DFT results

amorphous In3GaZn2O8 capped with amorphous Al2O3, In atom (bonded to 5 O at 2.06 to 2.33 Å; 2.2 Å from the defect's centre; 1.1 Å into the amorphous In3GaZn2O8 from the interface) at an O vacancy with added 2 H (charge +4; 0.3 Å into the amorphous In3GaZn2O8 from the interface) in a stack by PBEsol ΔSCF on HSE06 geometries (remark: atoms' shifts narrowly missed their lab check; one small model of the interface; includes a wider rearrangement of the stack; the passivant doesn't stay bonded at the defect; a lower structure may be missing) → In 3d core-level shift with respect to the mean binding energy in the interior of a-In3GaZn2O8 without the defect 0.68 eV, In 3d core-level shift in the initial-state approximation, relative to the average for atoms inside the amorphous In3GaZn2O8 in the absence of the defect 0.61 eV, final-state contribution to the In 3d core-level shift relative to the mean line inside defect-free amorphous In3GaZn2O8 0.07 eV
polar orthorhombic (Pca21) Hf0.5Zr0.5O2 with W on 6.25% of the cation sites and compensating vacancies on 3.12% of the cation sites, stress-free, one quasi-random Zr15Hf14W2O64 cell by r2SCAN+rVV10 → Q_Bader(W), mean 3.13 e, Q_Bader(Hf), mean 2.73 e, Q_Bader(Zr), mean 2.69 e, Q_Bader(O), mean -1.32 e
reaction AlH3(N(CH3)3)* → AlH3* + N(CH3)3* on Ru(0001) precovered with 13.8 Al per nm², slab area 1.02 × 10⁻¹⁴ cm² per cell by optB88-vdW//rev-vdW-DF2 (remark: the same calculation in rev-vdW-DF2 missed its lab check on clean surfaces' barriers; an adsorbed state may be short-lived; the surface itself rearranges; no saddle, as the path falls straight to the products) → forward barrier on the proposed reaction coordinate, measured from the adsorbed reactant 0.13 eV
cubic Ag (space group Fm-3m), interstitial F (F_i) diffusion, at the highest-energy saddle point for 3D diffusion, F coordinated by 4 Ag by DFT-r2SCAN → lower local-mode energy ħω_⊥ of fluorine transverse to the path (frozen host) 44 meV, upper local-mode energy ħω_⊥ of fluorine transverse to the path (frozen host) 44 meV
gaseous SnCl2(py), name: dichloro(pyridine)tin by PBE0-D3(BJ)//ωB97X-D3(BJ) (remark: not checked against measurements) → first vertical ionization energy 8.61 eV, IP_ad 8.08 eV, vertical first electron affinity 0.59 eV, adiabatic electron affinity (EA_a) 1.09 eV, vertical photodetachment energy of the anion 1.43 eV
adsorbate-free Mo(110) paired with AlN(0001) bearing one NH2 or NH3 on each surface Al atom in a 3:1 ratio, initial uptake of MoCl5 after the inhibitor aniline (100 Pa; a full layer wherever it stays), 10 Pa precursor partial pressure by transition-state theory on r2SCAN+rVV10 (no better than guessing on published processes) (remark: this method missed its lab check on sticking probabilities; first steps on ideal surfaces, not a film's selectivity; this approach missed its lab check on selectivity; uptake on AlN may be too low) → log10(R_Mo(110)/R_AlN) for uptake at 250 °C 3.2
the gas-phase dissociative electron attachment e⁻ + NiCl2(NH3) → NiCl2⁻ + NH3 by CCSD(T)//ωB97X-D3(BJ) (remark: not checked against measurements) → thermodynamic energy threshold E_thr at 0 K -1.81 eV
reaction Al(N(CH3)2)(Cp)* → Al(N(CH3)2)* + (Cp)* on Al-terminated θ-CuAl2(001) by RPBE//rev-vdW-DF2 → energy barrier for the surface reaction from the adsorbed initial state 0.64 eV